First-principles data

## Ti3TaAl2C2 [P3m1]
DFT (r2SCAN) results
superconducting transition temperature for μ* = 0.10: 0.00 K
superconducting transition temperature for μ* = 0.16: 0.00 K

## Sc2Ni2Sn [P4/mbm]
PBEsol with spin–orbit coupling results
superconducting transition temperature for μ* = 0.10: 0.70 K
superconducting transition temperature for μ* = 0.16: 0.00 K

## LaMg2AuSn [I4mm]
DFT (r2SCAN) results
superconducting transition temperature for μ* = 0.10: 0.17 K
superconducting transition temperature for μ* = 0.16: 0.00 K

## LuAu4 [I4/m]
DFT (r2SCAN) results
superconducting transition temperature for μ* = 0.10: 0.00 K
superconducting transition temperature for μ* = 0.16: 0.00 K